## BPS4 (I222), B vacancy
r2SCAN+rVV10 with HSE06 band edges results
donor level (+/0) above Ev: 0.66 eV
donor ionization energy (+/0): 2.43 eV
acceptor ionization energy (0/-): 0.74 eV
acceptor level (0/-) below Ec: 2.35 eV

## ScAl7N8 (Cm), Tm on Sc's site
r2SCAN with HSE06 band edges results
luminescence band width at room temperature for capture of an electron by the defect with charge +1: 0.54 eV

## SrMgF4 (Cmc21), Sm on Sr's site, in the growth that favours it most
r2SCAN with HSE06 band edges results
remark: further charges may be stable
defect formation energy E^f for a mid-gap Fermi level: -2.17 eV

## Sr3Pd3Zn(010) slab (No. 63), 2 Sr termination above Pd
r²SCAN results
outward shift δz of outer Sr atoms with respect to mid-slab: -0.25 Å

## KNH2SO3 (Pbcm), (100) surface, ending in K over N, from the bulk band edges
HSE results
CBM depth below vacuum: -0.19 eV

## stannite Cu2CdSnTe4(001) slab, half a layer of Cu termination above 2 Te, from the bulk band edges
HSE results
IP: 4.98 eV

## AlSiO3 (No. 162), missing O atom, growth conditions giving the lowest defect formation energy
r2SCAN with HSE06 band edges results
defect formation energy E^f for a mid-gap Fermi level: 2.11 eV

## Si, Na interstitial
r2SCAN with HSE06 band edges results
donor level (+/0) above Ev: 1.12 eV
donor ionization energy (+/0): 0.03 eV
measured: Si (Fd-3m): defect level below the conduction band = 0.032 eV (for Na, donor, interstitial, implanted, annealed 670 C), defect level below the conduction band = 0.032 eV (for Na, donor, interstitial, implanted, annealed 720 C)